DFT results

Crystal & Symmetry & Functional & Result \\
\hline
CdNa$_{2}$Se$_{2}$ & Ibam, no. 72 & r2SCAN+rVV10 & atomic volume 25.6 Å^3/atom \\
Li4Ag2F11 & P1 & DFT (r2SCAN) & calculated density 3.71 g/cm^3; energy of cohesion 3.31 eV per atom \\